Calculated properties

NH₂/NH-terminated β-Si₃N₄(101̄0) (4.5 NH₂/nm², 4.5 NH/nm²), etch step (*N)3SiF + HF(g) + NH3(g) → (*N)2SiF2 + *NH + NH3(g) (HF breaking the Si-N back bond, with NH3 as the proton's relay), computational cell spanning 1.32 nm² in the surface plane by r2SCAN+rVV10 -> E_HOMO − E_vac of the slab before reaction -5.01 eV, lowest unoccupied level of the slab relative to the vacuum level before reaction -0.74 eV, highest occupied energy level of the slab relative to vacuum after the reaction step and removal of any gaseous product -4.94 eV, E_LUMO of the reacted slab (E_vac = 0, any gas product removed) -0.76 eV
hydroxylated anatase TiO2(001), with 4.7 terminal OH per nm², reaction O-H* + O-TiBr3* → (O)2TiBr2* + HBr (later ligand exchange; following O-H* + TiBr4 → O-TiBr3* + HBr; the grafted Ti is bonded to one O and one OH of the surface), 1.28 nm² cell by rev-vdW-DF2//r2SCAN+rVV10 (remark: r2SCAN+rVV10 missed its lab check on barriers) -> E_act 0.42 eV, backward barrier from the adsorbed products 0.30 eV
5-fold site on the FeF₃(011̄2) surface, reaction Fe* + 3 F* + 3 Hacac(g) → Fe vacancy + Fe(acac)3(g) + 3 HF(g) at a top Fe atom (originally bonded to 5 F), simulation cell with a 1.33 nm² cross-section parallel to the surface by rev-vdW-DF2//r2SCAN+rVV10 (remark: r2SCAN+rVV10 missed its lab check on which materials etch; another spin state is close in energy) -> ΔE_overall per atom removed 3.00 eV
Al₇BN₈ [Cm], Bi substituting for B (Bi_B), ordered phase of the alloy by r²SCAN -> QTAIM charge of the Bi atom with the defect in the +2 charge state 1.95 e, QTAIM charge of the Bi atom with the defect in the +1 charge state 1.67 e, QTAIM charge of the Bi atom with the defect in the 0 charge state 1.49 e, QTAIM charge of the Bi atom with the defect in the -2 charge state 0.36 e
N* on Rh(111) in the presence of 1.9 adsorbed MeCp per nm², 1.57 nm² of surface per periodic cell by rev-vdW-DF2 -> smallest bond length between N of the adsorbate and Rh of the surface 1.90 angstrom
Co/Zn(0001) (single adatom) by transition-state theory on r2SCAN+rVV10 (remark: this method missed its lab check on barriers; the adatom is metastable, as it's lower once it enters or rearranges the surface; functionals disagree on its spin; the prefactor is assumed, and may be tenfold off) -> kex per path, adatom ↔ surface atom (T = 25 °C) 61000 s⁻¹, kex per path, adatom ↔ surface atom (T = 100 °C) 2.2e+06 s⁻¹, kex per path, adatom ↔ surface atom (T = 250 °C) 1.3e+08 s⁻¹, kex per path, adatom ↔ surface atom (T = 400 °C) 1.2e+09 s⁻¹
tantalum nitride (TaN) [P6̄2m], Ge diffusing interstitially by optB86b-vdW on r2SCAN geometries (remark: not checked against measurements; may not be converged with the cell's size) -> solution energy at the highest saddle point, relative to bulk Ge 11.20 eV
surface step OH_ads → H_ads + O_ads on tetragonal WSi₂(112) (Si-terminated) with 14.5 O per nm² preadsorbed, 1.24 nm² of surface per periodic cell by RPBE//rev-vdW-DF2 (remark: the layer has a lower arrangement that the search missed; the surface itself rearranges; the layer rearranges into a lower form than its reference; may include a further rebuilding of the surface) -> coverage-induced shift of the transition-state energy from its clean-surface value, both relative to the gas phase 0.36 eV